Crystal  Space group  System  Functional  Remark  Result
AuAl  P21/m  O_i–V_Al, 2e-site Al vacancy, first neighbor Au at 2.59 Å, β of 92°  LAK + defect scattering theory  not checked against measurements; only metastable, as the same atoms are lower as a pair  Tr(Δρ0)/(3c) (c → 0) 29.9 μΩ cm per at.%
titanium trialuminide  I4/mmm  Cl on Al's site near Al on Ti's site, D0_22 structure  r²SCAN + defect scattering theory  not checked against measurements  Tr(Δρ0)/(3c) (c → 0) 40.6 μΩ cm per at.%; Δρ0,a/c in the dilute limit 35.3 μΩ cm per at.%; dilute-limit defect resistivity per at.% for current along c 51.2 μΩ cm per at.%
lanthanum disilicide  I41/amd  O_i–V_La  LAK + defect scattering theory  not checked against measurements; probably only metastable against splitting into two defects  Tr(Δρ0)/(3c) (c → 0) 25.2 μΩ cm per at.%
calcium monosilicide  Cmcm  O_i–V_Ca, in a hole beside the vacant site  PBEsol + defect scattering theory  not checked against measurements  Tr(Δρ0)/(3c) (c → 0) 52.6 μΩ cm per at.%
Ni2Al3  P-3m1  one extra Si atom, in an Al site, the original Al pushed off it  r²SCAN + defect scattering theory  not checked against measurements; less reliable, as a host atom has left its site  Tr(Δρ0)/(3c) (c → 0) 7.27 μΩ cm per at.%; Δρ0,a/c in the dilute limit 5.60 μΩ cm per at.%; dilute-limit defect resistivity per at.% for current along c 10.6 μΩ cm per at.%
platinum silicide  Pnma  rearranged defect originating from C_Pt  RPBE + defect scattering theory  not checked against measurements; the crystal distorts easily, so it may depend on the cell; a host atom left its site as it relaxed  Tr(Δρ0)/(3c) (c → 0) 44.3 μΩ cm per at.%
Rh2Si  Pnma  C_i–V_Rh, V_Rh on 4c, nearest neighbor of the site Si at 2.47 Å  RPBE + defect scattering theory  not checked against measurements  Tr(Δρ0)/(3c) (c → 0) 59.3 μΩ cm per at.%
scandium trialuminide  Pm-3m  N_i–V_Al  PBEsol + defect scattering theory  not checked against measurements  residual resistivity per atomic percent in the dilute limit 20.0 μΩ cm per at.%
Al5Mo  R-3c  N_i–V_Al, vacancy on the 12c Al site, in a hole beside the vacant site  PBEsol + defect scattering theory  not checked against measurements; probably only metastable against splitting into two defects  Tr(Δρ0)/(3c) (c → 0) 29.6 μΩ cm per at.%
Al3Lu  Pm-3m  added Cl atom, having taken the site of one Al, which it pushed off  RPBE + defect scattering theory  not checked against measurements; a host atom left its site as it relaxed  residual resistivity per atomic percent in the dilute limit 30.7 μΩ cm per at.%
Al2Ti  Cmmm  N_i–V_Al, 2b-site Al vacancy (a shorter than b)  LAK + defect scattering theory  not checked against measurements  Tr(Δρ0)/(3c) (c → 0) 22.7 μΩ cm per at.%
CuAl  C2/m  H at a vacancy of Cu near Cu on Al's site, replacing one 4i Al atom whose nearest neighbor is Cu at 2.43 Å, cell with β = 125°  LAK + defect scattering theory  not checked against measurements  Tr(Δρ0)/(3c) (c → 0) 8.09 μΩ cm per at.%
hafnium disilicide  Cmcm  N_i–V_Si, Si vacancy at Wyckoff 4c, nearest Si neighbor at 2.39 Å  r²SCAN + defect scattering theory  not checked against measurements  Tr(Δρ0)/(3c) (c → 0) 60.3 μΩ cm per at.%; Δρ0,a/c in the dilute limit 37.5 μΩ cm per at.%; b-axis residual resistivity per atomic percent in the dilute limit 105 μΩ cm per at.%; dilute-limit defect resistivity per at.% for current along c 38.4 μΩ cm per at.%
Ru2Si  Pnma  C_i–V_Ru, V_Ru on 4c, nearest neighbor of the site Si at 2.45 Å  r²SCAN + defect scattering theory  not checked against measurements  Tr(Δρ0)/(3c) (c → 0) 46.0 μΩ cm per at.%; Δρ0,a/c in the dilute limit 60.1 μΩ cm per at.%; b-axis residual resistivity per atomic percent in the dilute limit 28.6 μΩ cm per at.%; dilute-limit defect resistivity per at.% for current along c 49.5 μΩ cm per at.%
trinickel silicide  Pm-3m  one extra Si atom, in a Ni site, the original Ni pushed off it  PBEsol + defect scattering theory  not checked against measurements; less reliable, as a host atom has left its site  residual resistivity per atomic percent in the dilute limit 124 μΩ cm per at.%
purple plague  Fm-3m  C at a vacancy of Au near Au on Al's site  LAK + defect scattering theory  not checked against measurements; less reliable, as a host atom has left its site; spin-orbit coupling would change it  residual resistivity per atomic percent in the dilute limit 16.3 μΩ cm per at.%
vanadium trialuminide  I4/mmm  N_i–Vac_Al, vacant Al 2b site, D0_22 (TiAl3-type) lattice  LAK + defect scattering theory  not checked against measurements; only the initial slope, as a whole at.% may add far less; may not be converged with the cell's size; may not be converged with the k-points  Tr(Δρ0)/(3c) (c → 0) 73.9 μΩ cm per at.%
zirconium trialuminide  Pm-3m  C_i–V_Al  LAK + defect scattering theory  not checked against measurements  residual resistivity per atomic percent in the dilute limit 13.4 μΩ cm per at.%
Zr4Al3  P6/mmm  added Zr atom, having taken the site of one Al, which it pushed off  LAK + defect scattering theory  not checked against measurements; less reliable, as a host atom has left its site  Tr(Δρ0)/(3c) (c → 0) 105 μΩ cm per at.%
ruthenium aluminide  Pm-3m  F at a vacancy of Ru near Ru on Al's site  PBEsol + defect scattering theory  not checked against measurements; it's magnetic in only some functionals  residual resistivity per atomic percent in the dilute limit 14.6 μΩ cm per at.%
Al8Mo3  C2/m  O_i–V_Al, Al vacancy at the 4i site, nearest neighbor Al at 2.65 Å, β = 101°  RPBE + defect scattering theory  not checked against measurements; only the initial slope, as a whole at.% may add far less; may not be converged with the cell's size  Tr(Δρ0)/(3c) (c → 0) 4340 μΩ cm per at.%
pentatungsten trisilicide  I4/mcm  Cl at a vacancy of W near W on Si's site, replacing one 8h Si atom  r²SCAN + defect scattering theory  not checked against measurements; spin-orbit coupling would change it  Tr(Δρ0)/(3c) (c → 0) 84.6 μΩ cm per at.%; Δρ0,a/c in the dilute limit 84.0 μΩ cm per at.%; dilute-limit defect resistivity per at.% for current along c 85.7 μΩ cm per at.%
copper dialuminide  I4/mcm  N_i–V_Cu  r²SCAN + defect scattering theory  not checked against measurements  Tr(Δρ0)/(3c) (c → 0) 13.0 μΩ cm per at.%; Δρ0,a/c in the dilute limit 13.5 μΩ cm per at.%; dilute-limit defect resistivity per at.% for current along c 12.0 μΩ cm per at.%
lithium aluminide  Fd-3m  rearranged defect that replaces one Al with C  RPBE + defect scattering theory  not checked against measurements; may depend on the cell's size  residual resistivity per atomic percent in the dilute limit 176 μΩ cm per at.%